Calculated properties

the gas-phase dissociative electron attachment e⁻ + La(OH)(OiPr)2 → La(OH)(OiPr)⁻ + OiPr | r2SCAN-D4//ωB97X-D3(BJ) (remark: not checked against measurements) | 0 K thermochemical threshold energy: 4.03 eV
In at the Σ13 (431)[1̄11] symmetric tilt grain boundary in bcc Mo, 1 solute atom per 1.01 nm² | r2SCAN meta-GGA (remark: not checked against measurements) | solute energy at the fracture surface, left in place after cleavage, relative to substitutional solution in bulk Mo (negative = segregates): -2.21 eV
amorphous HfO2 on amorphous In2O3, O atom (bonded to 1 H at 0.97 Å and 2 In at 2.09 to 2.18 Å; bonded to the added H; 2.7 Å into the amorphous In2O3 from the interface) at interstitial H (charge +1; 2.1 Å into the amorphous In2O3 from the interface) in a stack | HSE06 hybrid DFT (remark: one small model of the interface) | q_O (IAO, ground state): -0.76 e
P-doped GaN (P63mc, 1.39% of N sites substituted, 6.1×10²⁰ cm⁻³), periodic charge-neutral doping, pristine r2SCAN lattice constants, SOC not included | TASK on r2SCAN geometries (remark: not checked against measurements) | conduction band velocity normalized to the undoped band's at the level one electron per dopant would reach (corrected for the dopant array's band folding): 0.99 | spectral weight of the unfolded conduction band at the hypothetical E_F for n = N_dopant: 98 % | P contribution to the conduction band at the energy reached by filling it with one electron per dopant: 0.5 % | contribution of the replaced host atom to the conduction band before doping, at the Fermi level for one electron per dopant: 0.9 %
cubic diamond (carbon), interstitial B, total magnetic moment 1 μB for q = 0 and 0 μB for q = -1 | r2SCAN meta-GGA (remark: the same atoms are lower as another defect; may be a broken-symmetry spin state; it has rearranged away from the named sites; such energies were too low in their lab check) | classical (Franck-Condon) emission energy for radiative electron capture at charge 0: 1.46 eV | Franck-Condon photoionization energy for electron release from charge -1: 2.21 eV | vertical photoluminescence energy for hole capture at charge -1: 2.15 eV | vertical valence-band-to-defect transition energy, initial charge 0: 2.90 eV
the reaction CH2CO* → CH2C* + O* on Rh(100) | harmonic transition-state theory on rev-vdW-DF2 (remark: this method missed its lab check on barriers) | log10(k_1/s⁻¹), forward step, T = 200 °C: 1.0 | log10(k_1/s⁻¹), forward step, T = 300 °C: 3.2 | log10(k_1/s⁻¹), forward step, T = 400 °C: 4.7 | log10 of the reverse reaction rate per site in s⁻¹ at unit coverages and 300 °C: 2.2 | base-10 logarithm of the reactive sticking coefficient at 300 °C: 0.0
a-In–Ga–Zn–O with cation ratio In:Ga:Zn = 2:3:1, O atom (neighbours Ga at 1.80 Å (which has 4 O), In at 2.08 Å (5 O), In at 2.12 Å (6 O); 4.0 Å from the defect) at an O vacancy holding two H (charge 0; as two H on metals; the missing O was bonded to 1 In and 2 Ga; nearest metals In at 1.9 Å, Ga at 2.0 Å, Ga at 2.5 Å, Ga at 3.2 Å and Ga at 3.6 Å) | r2SCAN meta-GGA (remark: such values missed their lab check; a learned potential made the glass; includes a lasting rearrangement of the glass) | ¹⁷O quadrupolar coupling constant C_Q: 4.57 MHz | η_Q: 0.24
Si(111), with one OH on each top Si atom, C atom (in C2H6In; bonded to 3 H and In; one of 2 alike) of reacted InMe3 (split into C2H7InO (with OH from the slab, with no bond to the surface) and CH3 (on Si)), coverage 0.87 per nm² | PBEsol ΔSCF on r2SCAN+rVV10 geometries (remark: not checked against measurements; an idealized termination; other products may be lower) | chemical shift ΔE_b of the C 1s core level relative to C with 3 H and one In as bonded neighbours in an isolated In(CH3)3 molecule: -0.41 eV